Computed values

| Crystal | Space group | Method | Refractive index | Double refraction | experiment |
|---|---|---|---|---|---|
| PbBi2O3(TeO3) | Cmc21 | r²SCAN, of the electrons alone, at long wavelengths | 2.396 | 0.054 | - |
| Ba2As2O7 | C2, no. 5 | r²SCAN, of the electrons alone, at long wavelengths | 1.687 | 0.050 | - |
| LiBF4 | Cmcm, no. 63 | r²SCAN, of the electrons alone, at long wavelengths | 1.356 | 0.002 | - |
| LiBH4 | P63mc, no. 186 | r²SCAN, of the electrons alone, at long wavelengths | 1.618 | 0.009 | - |
| xenotime YPO4 | - | r²SCAN, of the electrons alone, at long wavelengths | 1.765 | 0.101 | refractive index 1.72, size of the birefringence 0.095 (xenotime, at 589 nm) |
| Na2TaSbO6 | P21/m | r²SCAN, of the electrons alone, at long wavelengths | 2.031 | 0.034 | - |
| AgYTe2 | P-421m, no. 113 | r²SCAN, of the electrons alone | 3.094 | 0.146 | - |
| ZrTi2S6 | C2/m | r²SCAN, of the electrons alone, at long wavelengths | 3.358 | 1.432 | - |
| TaRuAs | F-43m, no. 216 | r²SCAN, of the electrons alone, at long wavelengths | 4.239 | 0.000 | - |
| AgSr2BiS4 | Cmmm | r²SCAN, of the electrons alone, at long wavelengths | 2.849 | 0.229 | - |
| LiAlF4 | F-43m, no. 216 | r²SCAN, of the electrons alone, at long wavelengths | 1.189 | 0.000 | - |
| PbB2O4 | Pbcn, no. 60 | r²SCAN, of the electrons alone, at long wavelengths | 1.869 | 0.126 | - |
| K2Hg3Sn2F12 | C2/m | r²SCAN, of the electrons alone, at long wavelengths | 1.723 | 0.402 | - |
| Pb2TeSe | R-3m, no. 166 | LDA, of the electrons alone | 5.399 | 0.054 | - |
| Ba2AcN2I | Pc, no. 7 | r²SCAN, of the electrons alone, at long wavelengths | 2.481 | 0.099 | - |
| BiPaO4 | R-3m, no. 166 | r²SCAN, of the electrons alone, at long wavelengths | 2.490 | 0.112 | - |